With PBEsol+SOC, we obtain for iron gallium sulfide (Fe2Ga2S5) (P-3m1, #164) (-1.2% axial strain in the [11-20] direction) (remark: not the ground state) a magnetization M of 0.8 μ_B/atom. Calculations on V6GeSn5 (P3m1, #156) with LDA (remark: doubtful) yield a magnetization M of 0.1 μ_B/atom.